Compound  Space group  Case  Functional  Remark  Substitution energy [eV]
Hf₆CoP₂  #157  tantalum at the hafnium position (TaHf) (14-fold site), 1/18 substitution  hybrid DFT (HSE06)  -  0.06
Ti₇WC₆N₂  #6  lead at the titanium position (PbTi) (site 1 of 7), 1/14 substitution  hybrid DFT (HSE06)  -  9.90
PtS  #84  magnesium at the platinum position (MgPt) (site 3 of 3), 1/16 substitution  MACE-MPA-0 (machine-learned potential)  -  -1.62
TaRh₄Al₅  #123  zinc at the aluminum position (ZnAl) (site 1 of 3), 1/20 substitution  DFT (r2SCAN)  -  0.98
CsCu₃S₂  #164  selenium at the sulfur position (SeS), 1/12 substitution  WC  doubtful: it includes the strain energy of another functional's geometry  0.63
K₃NaZn₂Sn₂  #6  cesium at the potassium position (CsK) (site 3 of 3), 1/12 substitution  DFT (r2SCAN)  -  0.06
Ba₅Bi₂O₂  #123  selenium at the bismuth position (SeBi) (12-fold site), 1/8 substitution  r2SCAN+D3(BJ)  doubtful: it includes the strain energy of another functional's geometry  -0.70
Sc₅Si₃  #193  molybdenum at the scandium position (MoSc) (15-fold site), 1/20 substitution  hybrid DFT (HSE06)  -  1.61